Computed values

Q: What does r2SCAN+rVV10 give for EtSH adsorbed on amorphous Si2N2O with 1.7 NH2, 3.4 OH and 3.4 NH per nm² (adsorbed without dissociation, 0.85/nm²) (remark: one small patch, and a learned potential made the glass; the surface is metastable, as it has a lower form)?
A: The E_def,surf is 0.04 eV, the adsorbate preparation energy is 0.00 eV, the interaction energy of the deformed adsorbate and surface is -0.59 eV and the non-local dispersion part of the adsorption energy is -0.26 eV.

Q: What does rev-vdW-DF2 give for CrB-type ScSi (space group Cmcm)?
A: The volume per atom is 17.9 Å³/atom.